Calculated properties

SrMg5Au2 in Immm, #71, 197Au Mössbauer spectrum by DFT-r2SCAN -> Mössbauer quadrupole splitting of gold -0.68 mm/s, Au-site Vzz -6.33 ×10²¹ V/m², η of the EFG at Au 0.23
MgAuZn4 in Cmcm, #63, 197Au Mössbauer spectrum by DFT-r2SCAN -> Mössbauer quadrupole splitting of gold 1.56 mm/s, Au-site Vzz 14.7 ×10²¹ V/m², η of the EFG at Au 0.15
Au2InGaO6 in C2/c, 197Au Mössbauer spectrum by DFT-r2SCAN -> Mössbauer quadrupole splitting of gold 1.04 mm/s, Au-site Vzz 9.35 ×10²¹ V/m², η of the EFG at Au 0.52
K3NaIrO6 in R-3c, 193Ir Mössbauer spectrum by DFT-r2SCAN -> Mössbauer quadrupole splitting of iridium -5.15 mm/s, Ir-site Vzz -33.3 ×10²¹ V/m², η of the EFG at Ir 0.07
NiAuAs2 in P-3m1, #164, 197Au Mössbauer spectrum by DFT-r2SCAN -> Mössbauer quadrupole splitting of gold -1.80 mm/s, Au-site Vzz -16.9 ×10²¹ V/m², η of the EFG at Au 0.00
TlMgAuSe2 in P2/c, #13, 197Au Mössbauer spectrum by r2SCAN+rVV10 -> Mössbauer quadrupole splitting of gold -5.28 mm/s, Au-site Vzz -48.7 ×10²¹ V/m², η of the EFG at Au 0.36
AgAuH2F8 in C2/m, #12, 197Au Mössbauer spectrum by r2SCAN+rVV10 -> Mössbauer quadrupole splitting of gold 0.23 mm/s, Au-site Vzz 2.13 ×10²¹ V/m², η of the EFG at Au 0.44
FeRh6Ir in Fm-3m, #225, 193Ir Mössbauer spectrum by DFT-r2SCAN -> Mössbauer quadrupole splitting of iridium -0.11 mm/s
Ag4Au2In in C2/m, #12, 197Au Mössbauer spectrum by DFT-r2SCAN -> Mössbauer quadrupole splitting of gold 2.06 mm/s, Au-site Vzz 19.4 ×10²¹ V/m², η of the EFG at Au 0.11
Sr3Au2Bi2 in C2/m, #12, 197Au Mössbauer spectrum by r2SCAN+rVV10 -> Mössbauer quadrupole splitting of gold 3.69 mm/s, Au-site Vzz 34.7 ×10²¹ V/m², η of the EFG at Au 0.02
SrIrAlSi2 in I-4m2, #119, 193Ir Mössbauer spectrum by DFT-r2SCAN -> Mössbauer quadrupole splitting of iridium -0.77 mm/s, Ir-site Vzz -4.98 ×10²¹ V/m², η of the EFG at Ir 0.00
double perovskite LiNd2IrO6, 193Ir Mössbauer spectrum by DFT-r2SCAN -> Mössbauer quadrupole splitting of iridium 3.78 mm/s, Ir-site Vzz 24.3 ×10²¹ V/m², η of the EFG at Ir 0.20
Ir2O2F3 in C2/c, #15, 193Ir Mössbauer spectrum by DFT-r2SCAN -> Mössbauer quadrupole splitting of iridium 1.15 mm/s, Ir-site Vzz 6.89 ×10²¹ V/m², η of the EFG at Ir 0.72
SrLaAuTe2Se in Cmcm, 197Au Mössbauer spectrum by r2SCAN+rVV10 -> Mössbauer quadrupole splitting of gold -1.00 mm/s, Au-site Vzz -8.94 ×10²¹ V/m², η of the EFG at Au 0.56
Sr3Au2Sn in P4/mmm, #123, 197Au Mössbauer spectrum by DFT-r2SCAN -> Mössbauer quadrupole splitting of gold 0.59 mm/s, Au-site Vzz 5.52 ×10²¹ V/m², η of the EFG at Au 0.00
CoIr in I4_1/amd, #141, 193Ir Mössbauer spectrum by DFT-r2SCAN -> Mössbauer quadrupole splitting of iridium -0.38 mm/s, Ir-site Vzz -2.48 ×10²¹ V/m², η of the EFG at Ir 0.00
La11Ag9Au4 in Cmmm, 197Au Mössbauer spectrum by DFT-r2SCAN -> Mössbauer quadrupole splitting of gold 1.97 mm/s, Au-site Vzz 18.3 ×10²¹ V/m², η of the EFG at Au 0.32
SrAgAu2Zn in I-4m2, #119, 197Au Mössbauer spectrum by DFT-r2SCAN -> Mössbauer quadrupole splitting of gold -2.29 mm/s, Au-site Vzz -21.5 ×10²¹ V/m², η of the EFG at Au 0.15
Sc5IrZn4 in P4/mmm, #123, 193Ir Mössbauer spectrum by DFT-r2SCAN -> Mössbauer quadrupole splitting of iridium -1.15 mm/s, Ir-site Vzz -7.48 ×10²¹ V/m², η of the EFG at Ir 0.00
Ba3ZnIrO6 in C2/c, #15, 193Ir Mössbauer spectrum by DFT-r2SCAN -> Mössbauer quadrupole splitting of iridium 4.18 mm/s, Ir-site Vzz 23.6 ×10²¹ V/m², η of the EFG at Ir 0.97
Ca5Pd2Au in I4/mcm, 197Au Mössbauer spectrum by DFT-r2SCAN -> Mössbauer quadrupole splitting of gold -1.45 mm/s, Au-site Vzz -13.7 ×10²¹ V/m², η of the EFG at Au 0.00
Ba2IrPtN in P4/mmm, #123, 193Ir Mössbauer spectrum by r2SCAN+rVV10 -> Mössbauer quadrupole splitting of iridium -10.50 mm/s, Ir-site Vzz -68.1 ×10²¹ V/m², η of the EFG at Ir 0.00
TaNbRhAu in P4mm, 197Au Mössbauer spectrum by DFT-r2SCAN -> Mössbauer quadrupole splitting of gold -1.13 mm/s, Au-site Vzz -10.7 ×10²¹ V/m², η of the EFG at Au 0.00
FeIr2 in I4/mmm, #139, 193Ir Mössbauer spectrum by DFT-r2SCAN -> Mössbauer quadrupole splitting of iridium 0.61 mm/s, Ir-site Vzz 3.91 ×10²¹ V/m², η of the EFG at Ir 0.30
KIrH2Cl8 in P-1, 193Ir Mössbauer spectrum by r2SCAN+rVV10 -> Mössbauer quadrupole splitting of iridium 4.16 mm/s, Ir-site Vzz 24.6 ×10²¹ V/m², η of the EFG at Ir 0.77
Ba3AuZn3 in C2/m, #12, 197Au Mössbauer spectrum by DFT-r2SCAN -> Mössbauer quadrupole splitting of gold 2.05 mm/s, Au-site Vzz 18.0 ×10²¹ V/m², η of the EFG at Au 0.66
Ba2Ir2In in C2/c, #15, 193Ir Mössbauer spectrum by DFT-r2SCAN -> Mössbauer quadrupole splitting of iridium -1.73 mm/s, Ir-site Vzz -10.5 ×10²¹ V/m², η of the EFG at Ir 0.65
V12IrGa3 in Pmmm, 193Ir Mössbauer spectrum by DFT-r2SCAN -> Mössbauer quadrupole splitting of iridium 0.37 mm/s, Ir-site Vzz 2.41 ×10²¹ V/m², η of the EFG at Ir 0.19
LaAu2Zn in Pnma, 197Au Mössbauer spectrum by DFT-r2SCAN -> Mössbauer quadrupole splitting of gold -2.19 mm/s, Au-site Vzz -20.6 ×10²¹ V/m², η of the EFG at Au 0.18
SrPd2Au4 in I4/mmm, 197Au Mössbauer spectrum by DFT-r2SCAN -> Mössbauer quadrupole splitting of gold 2.37 mm/s, Au-site Vzz 20.3 ×10²¹ V/m², η of the EFG at Au 0.79
Cu4AuSi in Imma, #74, 197Au Mössbauer spectrum by DFT-r2SCAN -> Mössbauer quadrupole splitting of gold -0.86 mm/s, Au-site Vzz -8.12 ×10²¹ V/m², η of the EFG at Au 0.14
Ca2Cu4AuGe3 in P-4m2, #115, 197Au Mössbauer spectrum by DFT-r2SCAN -> Mössbauer quadrupole splitting of gold 1.61 mm/s, Au-site Vzz 15.2 ×10²¹ V/m², η of the EFG at Au 0.00